Simulation summary

Formula & Space group & System & Theory & V/N [Å³/atom] \\
\hline
La$_{2}$AuZnSi$_{2}$ & P$\bar{6}$m2, hexagonal & - & r2SCAN & 23.1 \\
ZrTl$_{3}$Cd$_{3}$ & R3m, rhombohedral & m/n superlattice, m = 2, n = 2 & PBEsol & 24.7 \\
GaVO$_{4}$ & P2/c, monoclinic & - & PBEsol & 9.6 \\
PdPtNi$_{6}$ & P$\bar{6}$m2, hexagonal & m/n superlattice, m = 1, n = 1 & PET-OMat-S (machine-learned potential) & 12.1 \\
BaCuSb & P6$_{3}$/mmc, hexagonal & - & PET-OMat-S (machine-learned potential) & 29.6 \\
Pd$_{4}$Al$_{3}$Ga$_{3}$ & P2/m, monoclinic & m/n superlattice, m = 1, n = 1 & PBEsol & 15.8 \\
RbCs$_{2}$Cu$_{3}$P$_{2}$ & R$\bar{3}$m, rhombohedral & - & PBEsol & 26.9 \\
NbSe & P$\bar{6}$m2, hexagonal & - & PBEsol & 17.3 \\
CaYSeS & P4/mmm, tetragonal & m/n superlattice, m = 1, n = 1 & optB88-vdW & 23.2 \\
TaTiCo$_{2}$ & Pmmm, orthorhombic & m/n superlattice, m = 3, n = 3 & MACE-MPA-0 (machine-learned potential) & 13.8 \\
TaNbMo$_{2}$C$_{2}$ & P3m1, trigonal & - & PBEsol & 13.0 \\
Sc$_{3}$Bi$_{2}$Te & P$\bar{3}$m1, trigonal & - & PET-OMAD-S (machine-learned potential) & 25.5 \\